Formula & Space group & Functional & Mixing enthalpy with respect to P-4m2 In2GaP3 and P-4m2 In2GaSb3 [meV/atom] \\
\hline
In8Ga4Sb5P7 & C2, No. 5 & DFT-PBEsol & 44.87 \\